First-principles data

With PBEsol, we obtain for La2Y2BiSb (Imma) a longitudinal sound velocity v_l (polycrystalline) of 3.754 km/s, a shear sound speed (polycrystalline) of 2.086 km/s and an elastic Debye temperature θ_D of 220.8 K.
With HSE06, we obtain for ordered Rb0.5K0.5MgH3 (P4/mmm) a calculated maximum gap around the Fermi energy of 3.364 eV and a calculated energy gap between occupied and unoccupied states of 3.364 eV.
Calculations on CsRb2Ag3AsP (R3m) with PBEsol yield a shear sound speed (polycrystalline) of 1.473 km/s and an elastic Debye temperature θ_D of 159.5 K.
Calculations on substitutional lutetium on the strontium site in Sr2AuBiO6 (strontium gold bismuth oxide) (C2/m) (substitution level 1/10) with r2SCAN yield a ΔE_sub of -1.11 eV.
With PBEsol, we obtain for a (010)-oriented surface of MnFe3Co intermetallic (Cm) (slab thickness = 5.9 Å) a density of electronic states g(E) within roughly 0.2 eV on either side of the Fermi level of 1.324 states/eV per atom, a spin polarisation of the electronic states near the Fermi level of 10.02 % and a largest on-site spin moment of 2.499 μB.
With PBEsol, we obtain for the (100) surface of La4In2O (I4/mmm) (9.8 Å film) a WF of 2.76 eV.
Calculations on a (001)-oriented surface of ScSbO4 (P21/c) (slab thickness = 10.5 Å) with SCAN+rVV10 yield an EA of 4.53 eV.
With PET-OMat-S (machine-learned potential), we obtain for Ni3Al2AgCu9 intermetallic (Cm) a formation energy per atom of -0.03 eV atom⁻¹.